Simulation summary

r2SCAN+rVV10 predicts that a film of face-centered cubic Pt(100) on hexagonal YCuO2(11-22) (remark: this method failed a lab check: work of separation) has a work of separation of 1.85 J/m².
r2SCAN+rVV10 gives a film of hexagonal BeO(11-20) on trigonal Ho2O2Se(0001) a work of separation of 1.69 J/m², a shortest distance across of 1.59 Å and an interface dipole of 0.876 eV.
r2SCAN+rVV10 gives a film of orthorhombic Nb2B3(010) on hexagonal AlN(10-10) (remark: this method failed a lab check: work of separation) a work of separation of 2.68 J/m².
r2SCAN+rVV10 gives a film of B1 MgO(100) on orthorhombic Al4CO4(010) a work of separation of 0.718 J/m², a shortest distance across of 1.89 Å and an interface dipole of -1.44 eV.
r2SCAN+rVV10 gives a film of tetragonal ZnF2(101) on rhombohedral MgB9N(0001) a work of separation of 1.32 J/m², a shortest distance across of 1.44 Å and an interface dipole of 0.490 eV.
r2SCAN+rVV10 gives a film of hexagonal WSe2(0001) on monoclinic Ta2O5(100) a work of separation of 0.400 J/m², a shortest distance across of 3.08 Å and an interface dipole of -0.145 eV.
r2SCAN+rVV10 gives a film of tetragonal Ba2Nb5O9(001) on antifluorite K2Te(111) (remark: this method failed a lab check: work of separation) a work of separation of 0.482 J/m².
r2SCAN+rVV10 gives a film of α-CaF2(110) on α-SrTa2O6(001), coincidence cell 2 a work of separation of 0.915 J/m², a shortest distance across of 2.19 Å and an interface dipole of -0.829 eV.
r2SCAN+rVV10 predicts that a film of orthorhombic YF3(101) on rhombohedral Ba2NF(0001) has a work of separation of 1.09 J/m², a shortest distance across of 2.13 Å and an interface dipole of 0.440 eV.
r2SCAN+rVV10 predicts that Fm-3m KF(100) on Pnma Sb2S3(100), fit 2 has a work of separation of 0.207 J/m², a shortest distance across of 2.33 Å and an interface dipole of -1.08 eV.
r2SCAN+rVV10 predicts that P63mc GaN(10-10) on P63/mmc LiO(0001) has a work of separation of 1.45 J/m², a shortest distance across of 1.86 Å and an interface dipole of 3.05 eV.
r2SCAN+rVV10 gives a film of cubic Li2Se(111) on tetragonal KInTe2(110), coincidence cell 2 a work of separation of 0.252 J/m², a shortest distance across of 2.84 Å and an interface dipole of 0.155 eV.
r2SCAN+rVV10 gives a film of rhombohedral Al2O3(0001) on orthorhombic FeP2(010) a work of separation of 0.681 J/m², a shortest distance across of 2.44 Å and an interface dipole of -0.0480 eV.
r2SCAN+rVV10 predicts that Fm-3m Li2Te(111) on F-43m ZnSe(111)B, fit 3 has a work of separation of 0.741 J/m², a shortest distance across of 2.45 Å and an interface dipole of -2.25 eV.
r2SCAN+rVV10 predicts that a film of NaCl-type LiI(100) on half-Heusler ZrCoBi(100), coincidence cell 3 has a work of separation of 1.11 J/m², a shortest distance across of 2.72 Å and an interface dipole of -0.926 eV.
r2SCAN+rVV10 gives a film of tetragonal CrO2(100) on fcc Ni(110) a work of separation of 2.67 J/m², a shortest distance across of 1.90 Å and a contact potential of 2.03 eV.
r2SCAN+rVV10 predicts that a film of cubic SrSe(100) on cubic ZrO2(111), coincidence cell 2 has a work of separation of 0.629 J/m², a shortest distance across of 2.41 Å and an interface dipole of -0.612 eV.
r2SCAN+rVV10 predicts that a film of A-Nd2O3(01-11) on cubic Si(111), coincidence cell 2 has a work of separation of 2.35 J/m², a shortest distance across of 1.69 Å and an interface dipole of -2.05 eV.
r2SCAN+rVV10 predicts that a film of orthorhombic MgSiN2(120) on hexagonal AlN(10-10), coincidence cell 2 has a work of separation of 4.81 J/m², a shortest distance across of 1.78 Å and an interface dipole of -0.348 eV.
r2SCAN+rVV10 gives a film of tetragonal SrWO4(112) on monoclinic LaNbO4(22-1), coincidence cell 2 a work of separation of 1.89 J/m², a shortest distance across of 2.49 Å and an interface dipole of -0.0389 eV.
r2SCAN+rVV10 gives N-terminated ε-Fe2N-structured Ta2N(0001) covered by Mo(110) a work of separation of 4.08 J/m², a work of adhesion (at most twice the metal's surface energy) of 4.08 J/m², a contact angle of 77.8 degrees and a spacing of 1.31 Å.
r2SCAN+rVV10 predicts that a film of orthorhombic AlGaN2(100) [wurtzite (11-20)] on wurtzite-derived Zn2PN3(100) has a work of separation of 4.14 J/m², a shortest distance across of 1.94 Å and an interface dipole of 0.730 eV.
r2SCAN+rVV10 gives a film of cubic SrTiO3(110) on monoclinic LaTaO4(001), coincidence cell 2 a work of separation of 1.32 J/m², a shortest distance across of 2.16 Å and an interface dipole of 0.244 eV.
r2SCAN+rVV10 gives Pnma SnS(100) on Pnma SnSe(100) a work of separation of 0.527 J/m², a shortest distance across of 3.39 Å and an interface dipole of 0.0514 eV.